| Formula | Symmetry | System | Method | Remark | Result |
|---|---|---|---|---|---|
| pristine Mo(110) | - | C atom (bonded to 3 H and C; C-C 1.51 Å) of intact adsorbed acetone, adsorption density 0.89 nm⁻² | RPBE ΔSCF on r2SCAN+rVV10 geometries | not checked against measurements | core-level C 1s binding-energy shift (relative to C bonded to 3 H and C in gaseous acetone, after adding the adsorbate-free surface's work function) -2.02 eV |
| hexagonal lanthanum oxide | P-3m1 | O vacancy, O site surrounded by 6 La atoms averaging 2.73 Å away, m_tot(q = 0) = 0 μB, m_tot(q = -1) = 1 μB | HISS + one-dimensional multiphonon theory with HSE06 coupling | one charge is never the lowest (negative U); from an extrapolated curve; such values missed their lab check badly, and real capture can be far faster | direct multiphonon capture cross-section at 300 K (electron capture at charge 0) 8.6e-17 cm² |
| Mg-doped tetragonal (P42/nmc) ZrO₂ with Mg on 3.12% of cation sites and compensating vacancies on 1.56% of O sites | - | lattice-matched to the polar phase's (111) plane under -1% biaxial strain, own minimum-energy orientation, cation disorder from a single Zr₃₁MgO₆₃ SQS | DFT-LDA | not checked against measurements | computed band gap (counting any defect levels) 3.88 eV |
| zircon-type hafnium silicate | - | B replacing Hf | r²SCAN | - | unpaired electrons (charge +3) 0.0; unpaired electrons (charge +2) 1; unpaired electrons (charge 0) 1; unpaired electrons (charge -1) 0.0; local moment on the B atom (charge +2, in its PAW sphere) 0.00 μB |
| dissociative electron ionisation of an isolated PFBr molecule giving neutral PBr, F⁺ and 2 outgoing electrons | - | - | ωB97M-V//ωB97X-D3(BJ) | not checked against measurements | thermochemical threshold energy at 0 K 22.30 eV |
| the gas-phase dissociative electron attachment e⁻ + Zr(allyl)Cl3 → Zr(allyl)Cl2 + Cl⁻ | - | - | PBE0-D3(BJ)//ωB97X-D3(BJ) | not checked against measurements | thermochemical threshold energy at 0 K 0.84 eV |
| gas-phase ion-pair formation e⁻ + YCl3(NHMe2) → YCl3⁻ + HNMe2⁺ + e⁻ | - | - | B2GP-PLYP-D3(BJ)//ωB97X-D3(BJ) | not checked against measurements | thermochemical threshold energy at 0 K 8.44 eV |
| low-density non-crystalline InGaZnO₄ (mass density 5.53 g/cm³) | - | Zn atom (bonded to 4 O; 2.90 Å from the defect) at interstitial H (charge +1; as a hydroxyl; nearest metals Zn at 2.5 Å, Ga at 2.7 Å, In at 2.8 Å, Zn at 2.9 Å and Zn at 3.0 Å) | HSE06 on r2SCAN geometries | such values missed their lab check; a learned potential made the glass | quadrupole coupling C_Q of ⁶⁷Zn 31.3 MHz |
| [Cu(C₂H₃N₃)(OH)] in aqueous solution | - | linear, singlet, ligand bound by 1 ring N, protonated at ring N; ligand, in any protonation state: 1,2,4-triazole | ωB97M-V/SMD//B3LYP-D4 with no outer waters | - | Wiberg bond order from Cu to the ligand's ring N 0.27; Wiberg bond order from Cu to hydroxide 0.30 |
| amorphous HfO₂ layer between (001)-oriented TiN electrodes with an additional 5.2 oxygen atoms per square nanometre | - | O atom (bonded to 3 Hf at 1.99 to 2.15 Å; 4.1 Å into the amorphous HfO2 from the electrode's outer plane) in a stack | PBEsol ΔSCF on r2SCAN geometries | atoms' shifts narrowly missed their lab check; one small model of the interface; the stack has a lower, rebuilt form; the oxide's binding energies are probably too high | core-level O 1s binding energy (from the Fermi level, calibrated to one measured line) 529.77 eV |
| beta-silicon nitride | - | Si-on-N antisite, N site surrounded by 3 Si atoms averaging 1.73 Å away, m_tot(q = +2) = 1 μB, m_tot(q = +1) = 0 μB | HSE | such energies were too low in their lab check | vertical emission energy if radiative (electron capture at charge +2) 4.67 eV; vertical photoionization energy (hole release from charge +2) 1.10 eV |
| free-standing (100) slab of antipolar orthorhombic (Pbca) ZrO₂ with 12 cation layers | - | pristine surface, indexed using lattice parameters 10.1, 5.3 and 5.1 Å | r2SCAN+rVV10 | not checked against measurements | mean cation Bader charge in cation layer 1 (counted from the surface, mean of both faces) 2.58 e; mean cation Bader charge in cation layer 2 (counted from the surface, mean of both faces) 2.67 e; mean cation Bader charge in cation layer 3 (counted from the surface, mean of both faces) 2.68 e; mean cation Bader charge in cation layer 4 (counted from the surface, mean of both faces) 2.68 e; mean cation Bader charge in cation layer 5 (counted from the surface, mean of both faces) 2.68 e; mean cation Bader charge in cation layer 6 (counted from the surface, mean of both faces) 2.68 e |
| monoclinic hafnium oxide | P2₁/c | Ni replacing Hf, spin-1 center in the -2 charge state, symmetry close to C1 | DD-PBE0 on HSE06 geometries | - | net spin on all the Hf atoms 0.02 electrons; net spin on all the Ni atoms 1.75 electrons; net spin on all the O atoms 0.23 electrons |
| *CH₃C(C)NH₂ → *CH₂C(C)NH₂ + *H over Co(0001) | - | - | RPBE//rev-vdW-DF2 | not checked against measurements | reaction energy (each species adsorbed separately) 0.23 eV |
| Ir monomer on bare AlN(10-10) | - | - | transition-state theory on rev-vdW-DF2 with r2SCAN+rVV10's prefactor | the same calculation in r2SCAN+rVV10 missed its lab check on barriers; assumes that the spin changes freely along the path | rate per path of hopping in the easiest direction (25 °C) 660000 s⁻¹; rate per path of hopping in the easiest direction (100 °C) 1.4e+07 s⁻¹; rate per path of hopping in the easiest direction (250 °C) 4.5e+08 s⁻¹; rate per path of hopping in the easiest direction (400 °C) 3.1e+09 s⁻¹ |
| amorphous In-Ga-Zn oxide (In:Ga:Zn = 1:2:1) | - | O atom (neighbours Ga at 1.85 Å (which has 4 O), In at 2.03 Å (4 O), In at 2.13 Å (5 O); 5.2 Å from the defect) at an O vacancy holding one H (charge 0; as H on metal; the missing O was bonded to 1 In and 2 Ga; nearest metals Ga at 1.9 Å, In at 2.1 Å, Ga at 2.6 Å, Zn at 2.7 Å and In at 3.3 Å) | r²SCAN | not checked against measurements; a learned potential made the glass; this form is never the stable one in HSE06 | isotropic ¹⁷O hyperfine coupling -23.6 MHz; principal ¹⁷O hyperfine value (smallest in size) -15.3 MHz; principal ¹⁷O hyperfine value (middle in size) -15.7 MHz; principal ¹⁷O hyperfine value (largest in size) -39.7 MHz |
| Sc-doped tetragonal (P42/nmc) HfO₂ with Sc on 6.25% of cation sites and compensating vacancies on 1.56% of O sites | - | no applied stress, one SQS realization with cell contents Hf₃₀Sc₂O₆₃ | r²SCAN | the same calculation in r2SCAN+rVV10 missed its lab check; the tetragonal cell has distorted in this method | energy relative to the polar Pca21 phase 52.2 meV per formula unit |
| 4H-silicon carbide | - | Al replacing C, 4H host, defect with charge +4 and Cs point-group symmetry | r²SCAN | - | bond length Al-C (the shortest at the defect, 96-site cell, one k-point) 1.986 Å; net spin moment 1 μB |
| gas-phase DEA reaction ZrFCl + e⁻ → ZrCl⁻ + F | - | - | r2SCAN-D4//ωB97X-D3(BJ) | not checked against measurements | thermochemical threshold energy at 0 K 5.86 eV |
| diamond cubic silicon | - | Ti in an interstitial position, charge +1, spin 3/2, about Td symmetry, nucleus: Si with 4 Si at 2.36 Å, 8.06 Å from the atom with the most spin, mean of 24 alike | DD-PBE0 on HSE06 geometries | the isotropic part lacks core polarization | isotropic ²⁹Si hyperfine coupling a -1.53 MHz; axial ²⁹Si hyperfine coupling b (A∥ = a + 2b) -0.05 MHz |
| reaction Ru(CH2CHCH2)2(cod)* → Ru(CH2CHCH2)(CH2CCH2)(cod)* + H* on Ru(0001) | - | cod: 1,5-cyclooctadiene | RPBE//rev-vdW-DF2 | it probably has a faster way to split | energy of the transition state relative to the gas-phase reactant 1.60 eV |
| antipolar orthorhombic (Pbca) HfO2 with Ce on 6.25% of the cation sites | - | clamped to the polar phase's (001) plane at -2% biaxial strain, in its own lowest orientation, one quasi-random Hf30Ce2O64 cell | DFT-LDA | not checked against measurements | shortest edge of the pseudocubic cell 4.906 Å; middle edge of the pseudocubic cell 5.096 Å; longest edge of the pseudocubic cell 5.202 Å |
| an isolated pair of neutral Zr and Lu atoms | - | lowest electronic state found, spin-unrestricted | scalar-relativistic r2SCAN | - | expectation value of S² (0.35 Å apart) 3.76; expectation value of S² (0.4 Å apart) 0.76; expectation value of S² (0.45 Å apart) 0.76; expectation value of S² (0.5 Å apart) 0.78; expectation value of S² (0.6 Å apart) 0.77; expectation value of S² (0.7 Å apart) 0.76 |
| low-cristobalite SiO₂(101) with 4.9 single silanol groups per square nanometre | - | reaction O-Hf(C5H5)(OH)2* + H2O → O-Hf(OH)3* + CpH (co-reactant's ligand exchange; following O-H* + HfCp(NMe2)3 → O-Hf(C5H5)(NMe2)2* + HNMe2 and then O-Hf(C5H5)(NMe2)2* + H2O → O-Hf(C5H5)(NMe2)(OH)* + HNMe2 and then O-Hf(C5H5)(NMe2)(OH)* + H2O → O-Hf(C5H5)(OH)2* + HNMe2; the grafted Hf is bonded to one O of the surface), cell cross-section 1.63 nm² parallel to the surface | ωB97M-V//r2SCAN+rVV10 | r2SCAN+rVV10 missed its lab check on barriers; a higher saddle may lie on the way | activation barrier (from the adsorbed state) 1.43 eV; transition-state energy (relative to the separated reactants) 0.75 eV; reverse barrier (from the adsorbed products) 0.82 eV |